* diamond-cubic germanium, chromium interstitial defect, at the measured lattice, charge +1, spin 5/2, about Td symmetry, nucleus: Cr with 10 Ge at 2.57 to 2.86 Å, part of the defect and with the most spin: HSE (remark: transition-metal guests' couplings missed their lab check; the orbital term is left out, and may be large) ⁵³Cr hyperfine tensor eigenvalue with the smallest absolute value 19.3 MHz, intermediate-magnitude principal HFCC Aii(⁵³Cr) 19.3 MHz, largest-magnitude principal HFCC Aii(⁵³Cr) 19.3 MHz, core spin-polarisation contribution to the ⁵³Cr Fermi contact term 44.8 MHz